OFR2 gives the Ca2MgNi2 (100) surface (Immm, #71) (12.4-Å-thick slab) a calculated band gap E_g of 0.00 eV.

GGA-PBEsol predicts that the Pt4NiCu5 (100) surface (C2/m, #12) (13.0-Å-thick slab) has a calculated band gap E_g of 0.00 eV.

HSE predicts that the Mg8PdAu2 (001) surface (Immm, #71) (6.2-Å-thick slab) has a calculated band gap E_g of 0.00 eV.

HSE predicts that K2PdS2 (Pbam, #55) has a calculated band gap E_g of 2.21 eV.

LDA predicts that the NbW6Mo5 (001) surface (Immm, #71) (13.4-Å-thick slab) has a calculated band gap E_g of 0.00 eV.

HSE gives the monoclinic GeO2 (001) surface (9.6-Å-thick slab) a calculated band gap E_g of 4.01 eV. When bulk GeO2 (amorphous) is measured, the optical gap is 5.63 eV.

r2SCAN+SOC gives the D03 Ta3W (110) surface (Fm-3m, #225) (9.2-Å-thick slab) a calculated band gap E_g of 0.00 eV.

HSE predicts that the (100) surface of Zr2Sb (I4/mmm) (8.2 Å film) has a calculated band gap E_g of 0.00 eV.

HSE gives the ordered Sn0.4Ge0.6Se0.2Te0.8 (100) surface (Imm2, #44) (8.4-Å-thick slab) a calculated band gap E_g of 0.67 eV.

HSE06+D3 gives ordered In0.25Al0.75Te0.5S0.5 (Cm, #8) a calculated band gap E_g of 0.60 eV.

GGA-PBEsol predicts that the BiVO4 (100) surface (C2, #5) (6.3-Å-thick slab) has a calculated band gap E_g of 3.26 eV.

HSE gives the (100) surface of SrCa5Zn6 (Cmmm) (7.8 Å film) a calculated band gap E_g of 0.00 eV.